DFT results

Compound; System; Theory; Remark; Result
amorphous SiO2 with 4.1 OH per nm²; "etch step (*O)2SiF2 + PF3(g) → (*O)SiF3 + *OPF2 (PF3 breaking the Si-O back bond; once the site has reacted with 1 HF), at the Si that starts bonded to F at 1.57, F at 1.58, O at 1.60 and O at 1.61 Å, whose 1.61 Å bond breaks, 1.45 nm² cell"; r2SCAN+rVV10; "not checked against measurements; one patch of a glass that a learned potential made; one site of one small amorphous model; the surface is metastable, as it has a lower form"; "adsorption energy of the pre-reaction complex (negative if exothermic) -0.56 eV; ΔE_rxn from isolated reactants to product -0.30 eV; net energy change from non-interacting reactants to product at the preferred site among those tested -0.35 eV"
Si(100)-(2×1):H with one H on each dimer atom; "etch step (*Si)SiI3 + I(g) → *Si• + SiI4(g) (I• breaking the last Si-Si back bond; once the site has reacted with 2 HI), lateral cell area of 1.18 nm²"; RPBE//r2SCAN+rVV10; "not checked against measurements; other bonds change too; without the halogen atom's spin-orbit coupling"; "adsorption energy of the unreacted molecule (negative = exothermic) -0.13 eV; energy of the separated products relative to the separated reactants -2.20 eV"